Simulation summary

O vacancy near the interface of amorphous Al$_2$O$_3$ on single-layer WSe$_2$, 3-coordinated site (all Al) in amorphous Al$_2$O$_3$, 2.5 Å away from interface 2 | HISS (remark: one site in one model; a metastable level in HSE06; not converged with the cell's size; a lower structure may be missing; the same calculation in HSE06 missed its lab check) | trap level E$_t$(+2/+1) measured from E$_V$ of the WSe$_2$ monolayer: 1.09 eV